Computed values

* Ca3Zn5S7Se (space group P3m1, trigonal): GGA-PBEsol energy of formation -1.1 eV/atom
* InAl3As4 (space group P3m1, trigonal): SOGGA energy of formation -0.3 eV/atom